rVV10 predicts that ZrS2 (R-3m) has a lowest ω<sub>opt</sub>(Γ) (< 0 if imaginary) of 19.98 cm^-1.